Calculated properties

1. Bi7CuNi3AsO24 (Cmme): r2SCAN+U (remark: the magnetic order is undecided) total magnetic moment per atom 0.0 μB/atom